{"compound": "Cs₂PaS₆U₂", "space_group": "C2/m", "method": "r2SCAN+rVV10", "hole mass along the a-axis [m_e]": 9.2, "hole effective mass along [010] [m_e]": 9.3}
{"compound": "Ce₂Cs₂S₆Sn", "space_group": "C2/m", "method": "r2SCAN+rVV10", "splitting of the top two valence bands [eV]": 1.16}